Task: estimate the LAK on r2SCAN geometries result for an In atom (bonded to 5 O; 3.03 Å from the defect) at interstitial H (charge -1; as a hydroxyl; nearest metals Zn at 2.4 Å, Ga at 2.5 Å, In at 2.5 Å, In at 3.0 Å and Ga at 3.2 Å) in a-In–Ga–Zn–O with cation ratio In:Ga:Zn = 2:2:1 (remark: such values missed their lab check, which had only other elements; a learned potential made the glass; it may ionize in a larger cell; metals trap two of the electrons, and in HSE06 such forms are almost never as stable as charge +1; the sign means little, as η is near 1).
Answer: quadrupole coupling C_Q of ¹¹⁵In 116 MHz

Task: estimate the binary-encounter-Bethe (BEB) theory on Hartree-Fock orbitals with an ωB97M-V threshold result for gaseous LuI (name: lutetium monoiodide) (remark: not checked against measurements; Hartree-Fock's electronic state may differ from DFT's).
Answer: electron-impact ionization rate coefficient (Maxwellian electrons, kT = 2 eV) 1.5e-15 m³/s, electron-impact ionization rate coefficient (Maxwellian electrons, kT = 3 eV) 7.6e-15 m³/s, electron-impact ionization rate coefficient (Maxwellian electrons, kT = 5 eV) 3.2e-14 m³/s and electron-impact ionization rate coefficient (Maxwellian electrons, kT = 10 eV) 1.1e-13 m³/s